Simulation summary

BaSrMoWO8 in I-4m2 by PBE0 (remark: doubtful: it includes the strain energy of another functional's geometry) → mixing enthalpy with respect to I-4m2 BaSrMo2O8 and I-4m2 BaSrW2O8 -1.177 meV per atom